Within DFT-r2SCAN, W substituting for Al at the Σ3 (112)[1-10] symmetric tilt grain boundary in CsCl-type RhAl (substituting on the most open Al site, one solute atom per 0.87 nm²) (remark: not checked against measurements) is found to have a solute binding energy relative to a substitutional site in bulk RhAl, negative if bound of -0.91 eV.